{"formula": "regular Si–O bond near the a-SiO2/a-InGaZnO4 interface (model 2)", "case": "0.8 Å into the amorphous SiO2 from interface 2, total charge 0, reaction: Si-O + H2O → Si-OH + H-O", "xc": "r²SCAN+rVV10", "remark": "one path at one site in one model; an end point may not be fully relaxed; more than one step, with one saddle converged; not checked against measurements", "forward barrier [eV]": 1.10}
{"formula": "host-network oxygen near the interface of a-InGaZn4O7 covered by a-HfO2", "case": "1.8 Å into the amorphous HfO2 from interface 1, total charge +1, reaction: O-H → H on another O, sought towards the channel's middle", "xc": "HSE06 hybrid DFT", "remark": "one path at one site in one model; not checked against measurements", "forward barrier [eV]": 0.34, "reverse barrier [eV]": 0.37, "reaction energy (final less initial state) [eV]": -0.03}
{"formula": "N vacancy close to the Si(001)/Si2N2O interface", "case": "1.4 Å into the amorphous Si2N2O from interface 1, total charge +2, reaction: H in the N vacancy → the vacancy + H on a nearby anion", "xc": "HISS", "remark": "one path at one site in one model; not checked against measurements", "forward barrier [eV]": 1.76}
{"formula": "threefold-coordinated Si atom with one dangling bond and three C neighbours, near the interface between Al2O3 and 4H-SiC(0001)", "case": "0.8 Å into the 4H-SiC from interface 1, the Si face, (0001), of 4H-SiC against Al2O3, total charge 0, reaction: Si• + H2O → Si-OH + H", "xc": "r2SCAN meta-GGA", "remark": "one path at one site in one model; an end point may not be fully relaxed; more than one step, with one saddle converged; not checked against measurements", "forward barrier [eV]": 0.26}
{"formula": "ordinary In–O bond in the vicinity of the interface of amorphous Al2O3 on amorphous InGaZnO4", "case": "3.3 Å into the amorphous InGaZnO4 from interface 2, total charge 0, reaction: In-O + H2O → In-OH + H-O", "xc": "HSE06 hybrid DFT", "remark": "one path at one site in one model; may include a change elsewhere in the stack; not checked against measurements", "forward barrier [eV]": 0.51}
{"formula": "a-Al2O3/a-In3GaZn2O8 interface with a nearby oxygen vacancy", "case": "5.1 Å into the amorphous Al2O3 from interface 2, total charge 0, reaction: the O vacancy + H2 → 2 H on its cations", "xc": "RPBE", "remark": "one path at one site in one model; not checked against measurements", "forward barrier [eV]": 0.97, "reverse barrier [eV]": 1.33, "reaction energy (final less initial state) [eV]": -0.35}
{"formula": "near-interface N dangling bond back-bonded to three Ga atoms in Al2O3/GaN(0001)", "case": "1.1 Å into the GaN from interface 2, the N face, (000-1), of GaN against Al2O3, total charge 0, reaction: N-H + H′2 → N-H′ + HH′", "xc": "HSE06 hybrid DFT", "remark": "one path at one site in one model; not checked against measurements", "forward barrier [eV]": 1.86, "reverse barrier [eV]": 1.86, "reaction energy (final less initial state) [eV]": 0.00}
{"formula": "near-interface Si dangling-bond defect backed by one N and two C at nitrided SiO2 on 4H-SiC(11-20)", "case": "0.6 Å into the 4H-SiC from interface 2, total charge 0, reaction: Si• + HF → Si-F + H", "xc": "r²SCAN+rVV10", "remark": "one path at one site in one model; not checked against measurements", "forward barrier [eV]": 0.73, "reverse barrier [eV]": 1.64, "reaction energy (final less initial state) [eV]": -0.92}